## bare rutile TiO2(110), ordered monolayer of the carboxylic acid C11H5F17O2 (R-COOH → RCOO* + H*, R = 1H,1H,2H,2H-perfluorodecyl, H* on a surface anion), 3.49 molecules per nm², 2 per cell
BEEF-vdW on rev-vdW-DF2 geometries results
remark: this kind of calculation missed its lab check; sensitive to the slab's thickness; such changes were mostly too negative; protons moved, so the layer isn't quite the equation's product
vacuum level shift ΔE_vac on coating, excluding band bending: 0.29 eV

## clean (110) facet of RuAl, ordered monolayer of the sulfonic acid C8H18O3S (R-SO3H → RSO3* + ½ H2, R = octyl), 3.19 molecules per nm², 2 per cell
optB88-vdW on rev-vdW-DF2 geometries results
remark: this kind of calculation missed its lab check; r2SCAN+rVV10's magnetism here may be an artefact; such changes were mostly too negative; noisy by about 0.05 eV
work-function modification Δϕ due to the coating: -2.13 eV

## clean (10-10) facet of AlN, ordered monolayer of the thiol C6H5F9S (R-SH → RS* + H*, R = 1H,1H,2H,2H-perfluorohexyl, H* on a surface anion), 2.16 molecules per nm², 1 per cell
rev-vdW-DF2 results
remark: this kind of calculation missed its lab check; such changes were mostly too negative
vacuum level shift ΔE_vac on coating, excluding band bending: -0.20 eV

## pristine (10-10) surface of wurtzite ZnO, ordered monolayer of the carboxylic acid C8H8O2 (R-COOH → RCOO* + H*, R = benzyl, H* on a surface anion), 3.98 molecules per nm², 2 per cell
BEEF-vdW on rev-vdW-DF2 geometries results
remark: this kind of calculation missed its lab check; such changes were mostly too negative
vacuum level shift ΔE_vac on coating, excluding band bending: -0.30 eV

## clean Ni(111), ordered monolayer of the phosphonic acid C12H11O3P (R-PO(OH)2 → RPO3H* + ½ H2, R = biphenyl-4-yl), 3.21 molecules per nm², 1 per cell
optB88-vdW on rev-vdW-DF2 geometries results
remark: this kind of calculation missed its lab check; such changes were mostly too negative; noisy by about 0.05 eV
work-function modification Δϕ due to the coating: -1.18 eV

## clean Au(111), ordered monolayer of the alcohol C8H18O (R-OH → RO* + ½ H2, R = octyl), 3.92 molecules per nm², 2 per cell
BEEF-vdW on rev-vdW-DF2 geometries results
remark: this kind of calculation missed its lab check; such changes were mostly too negative; without the herringbone reconstruction
work-function modification Δϕ due to the coating: -0.56 eV

## hydrogen-terminated germanium (111) surface with a single hydrogen atom on every outermost germanium atom, ordered monolayer of the alkyne C10H18 (Ge-H* + R-C≡CH → Ge-CH=CHR*, R = octyl), 4.81 molecules per nm², 2 per cell
r²SCAN+rVV10 on rev-vdW-DF2 geometries results
remark: this kind of calculation missed its lab check; such changes were mostly too negative
vacuum level shift ΔE_vac on coating, excluding band bending: -1.09 eV

## α-Al2O3(0001) (hydroxylated, 15.3 μ-OH/nm²), ordered monolayer of the aminosilane C15H35NOSi (O-H* + R-SiMe2(NMe2) → O-SiMe2R* + HNMe2, R = 11-hydroxyundecyl), 2.04 molecules per nm², 2 per cell
optB88-vdW on rev-vdW-DF2 geometries results
remark: this kind of calculation missed its lab check; such changes were mostly too negative
vacuum level shift ΔE_vac on coating, excluding band bending: 0.17 eV